1. sodium silver selenide (NaAgSe) in No. 186: DFT (r2SCAN) total magnetic moment per atom 0.00 μB/atom